Computed values

At the DFT-r2SCAN level, GdBi2O4Br (P4/mmm) shows a theoretical density of 8.43 g cm⁻³, an energy above the lowest-energy combination of other phases of -79 meV/atom and a cohesive energy (E_coh) of 4.79 eV atom⁻¹. According to r2SCAN+U+rVV10, Tl3CrCl5 (Cmcm) has a theoretical density of 5.86 g cm⁻³ and an energy above the lowest-energy combination of other phases of 51 meV/atom.